compound  symmetry  system  theory  remark  result
TiNiZnIn  F-43m  -  PET-OMat-S (machine-learned potential)  -  K_0 117 GPa
CuNi₂Ti  Pmmn  (1 0 0) slab, 8.3 Å thick film  optPBE-vdW  doubtful: it includes the strain energy of another functional's geometry  specific surface energy 1.9 J m-2